Calculated properties

r²SCAN+SOC run on Pd2B (Pnnm) finished: density of states within about 0.4 eV of the Fermi level = 0.251 states/eV per atom
r²SCAN run on orthorhombic NbV2TiO8 (Cmm2, no. 35), Re dopant on a Nb site, 1 in 4 finished: lattice constant a = 6.497 Å, lattice constant b = 6.553 Å, lattice constant c = 5.903 Å, mean distance from the doped site to its 6 nearest neighbours = 1.946 Å, change in volume per atom = -0.242 %